Simulation summary

- Zn3Pt2Sc in P6/mmm: DFT (PBEsol) bulk modulus B0 149 GPa
- NbAg4 in I4/m: hybrid DFT (HSE06) bulk modulus B0 119 GPa
- SnPd2Li in Fm-3m: BEEF-vdW (remark: doubtful: the result may have an error that comes from the set-up or the analysis; without LO-TO splitting) highest-frequency Γ mode without LO–TO splitting 390 cm⁻¹
- GaRuMg in Pmmm: PBEsol+DMFT maximum PM-phase persistent d-shell moment 0.159 μ_B, largest instantaneous d-shell magnetic moment 1.374 μ_B, ratio of the quasiparticle effective mass to the band mass 1.216
- SrRh2B2N in I4/mmm: DFT (r2SCAN) lattice parameter a 3.851 Å, unit cell dimension c 10.15 Å, calculated density 7.258 g/cc, average distance from each atom to its closest neighbor 1.911 Å
- ZrWS2Te2 in P3m1: DFT (r2SCAN) (remark: doubtful: it includes the strain energy of another functional's geometry) formation energy per atom -0.78 eV/atom
- AuNb7 in P4/mmm, at 4 gigapascals: DFT (r2SCAN) lattice parameter a 6.472 Å, unit cell dimension c 3.348 Å, calculated density 10.03 g/cc, average distance from each atom to its closest neighbor 2.815 Å, minimum first-shell distance around Au 2.876 Å, first-shell Au bond distance (max.) 3.348 Å
- Ti4Mo in I4/m: DFT (r2SCAN) density of electronic states g(E) within roughly 0.2 eV on either side of the Fermi level 1.491 states/eV per atom